Simulation summary

We ran LAK on r²SCAN geometries on an O atom (bonded to 2 In and 1 Ga; 3.05 Å from the defect) at interstitial H (charge -1; as a hydroxyl; nearest metals Ga at 2.6 Å, Ga at 2.7 Å, Zn at 2.8 Å, In at 2.9 Å and In at 3.0 Å) in a-InGaZnO₄ (low density, 5.53 g/cc) (remark: such values missed their lab check; a learned potential made the glass; metals trap two of the electrons, and in HSE06 such forms are almost never as stable as charge +1; includes a lasting rearrangement of the glass) and found that its nuclear quadrupole coupling constant C_Q of ¹⁷O is 4.59 MHz.